Computed values

V2Pd4Au3 in C2/m; DFT (r2SCAN); states at the Fermi level 0.63 per eV per atom
Zr-Rh-Ga compound ZrRhGa in P6$_{3}$/mmc, no. 194; DFT (r2SCAN); states at the Fermi level 0.61 per eV per atom
calcium plutonium sulfide (Ca$_{4}$PuS$_{5}$) in I4/mmm, no. 139; DFT (r2SCAN); states at the Fermi level 0.17 per eV per atom
La-Mg-Ag compound La$_{2}$MgAg$_{3}$ in P-3m1, no. 164; DFT (r2SCAN); states at the Fermi level 0.76 per eV per atom
Cu5GaAl2 in I4/mmm; DFT (r2SCAN); states at the Fermi level 0.21 per eV per atom
dysprosium cobalt silicide (Dy$_{2}$CoSi$_{2}$) in C2/m, no. 12; DFT (r2SCAN); states at the Fermi level 0.48 per eV per atom
yttrium nickel carbide (YNiC) in P4$_{2}$/mmc, no. 131; DFT (r2SCAN); states at the Fermi level 0.36 per eV per atom
uranium trisilicide (USi$_{3}$) in Pm-3m, no. 221; DFT (r2SCAN); states at the Fermi level 0.46 per eV per atom
Sc-Ga-Bi compound Sc$_{5}$Ga$_{2}$Bi$_{2}$ in Cmce, no. 64; DFT (r2SCAN); states at the Fermi level 0.35 per eV per atom
Ba-Mg-Al compound Ba$_{3}$Mg$_{7}$Al$_{2}$ in R-3m, no. 166; DFT (r2SCAN); states at the Fermi level 0.63 per eV per atom
Sc-Zr-In compound Sc$_{4}$ZrIn$_{3}$ in I4/mmm, no. 139; DFT (r2SCAN); states at the Fermi level 0.84 per eV per atom
hafnium vanadium boride (HfVB$_{4}$) in P6/mmm, no. 191; DFT (r2SCAN); states at the Fermi level 0.30 per eV per atom